{"formula": "Hf4O", "sg": "R-3", "case": "neutral Hf vacancy (V_Hf) (14-fold site), 30-atom cell, O-rich growth conditions", "xc": "GGA-PBEsol", "remark": "doubtful", "formation energy E_f [eV]": 1.47}
{"formula": "MgHfPtPd", "sg": "F-43m", "case": "neutral antisite Hf on the Pt sublattice (Hf_Pt), supercell size: 32 atoms, reference: pure elements", "xc": "HSE", "remark": "doubtful: it includes the strain energy of another functional's geometry", "formation energy E_f [eV]": 4.43}